Computed values

CaTlKCl6 (space group P-31c) | HSE | calculated smallest direct band-gap energy E_g,dir 3.88 eV | calculated energy gap including spin-orbit interaction 3.87 eV | calculated minimum direct band gap with spin-orbit coupling 3.87 eV
C4H8ClN5 (space group P-1) | HSE | calculated smallest direct band-gap energy E_g,dir 4.84 eV | calculated energy gap including spin-orbit interaction 4.81 eV
CrCeSrBaO6 (space group P1) | r2SCAN+U | calculated smallest direct band-gap energy E_g,dir 0.80 eV
LaLiGeO4 (space group Pbcn) | r²SCAN | calculated smallest direct band-gap energy E_g,dir 5.12 eV
C14H20CoN10O8 (space group P-1) | HSE | calculated smallest direct band-gap energy E_g,dir 4.52 eV
NbInOCl4 (space group C2) | HSE | calculated smallest direct band-gap energy E_g,dir 2.14 eV | calculated energy gap including spin-orbit interaction 1.79 eV
TiAgKSe3 (space group P21/m) | r2SCAN+rVV10 | calculated smallest direct band-gap energy E_g,dir 0.44 eV
UFeO4 (space group Pca21) | HSE | calculated smallest direct band-gap energy E_g,dir 1.54 eV | calculated energy gap including spin-orbit interaction 1.32 eV